DFT results

PBEsol (partly with r²SCAN force constants) + T-matrix and Boltzmann transport run on α-Al2O3 (space group R-3c), Bi on Al's site, charge +2, no free-carrier scattering, 1e20 defects/cm³, averaged over directions (remark: the same calculation in r2SCAN missed its lab check on dopants that give free carriers; the defect's scattering is probably a little low; may not be converged in the phonon mesh) finished: phononic thermal conductivity kph at 200 K = 34.2 W/mK, phononic thermal conductivity kph at 400 K = 18.0 W/mK, phononic thermal conductivity kph at 600 K = 12.7 W/mK
PBEsol (partly with r²SCAN force constants) + T-matrix and Boltzmann transport run on 3C-SiC, chlorine-on-carbon substitution, defect charge +2, spin moment 1 μB, 1×10²⁰ defects per cm³, phonon-electron scattering not included (remark: the same calculation in r2SCAN missed its lab check on dopants that give free carriers; the defect's scattering is probably a little low; leaves out scattering by the defect's spin or reorientation; may not be converged in the phonon mesh; from a small supercell, whose images affect the defect strongly) finished: phononic thermal conductivity kph at 200 K = 350 W/mK, phononic thermal conductivity kph at 400 K = 171 W/mK, phononic thermal conductivity kph at 600 K = 119 W/mK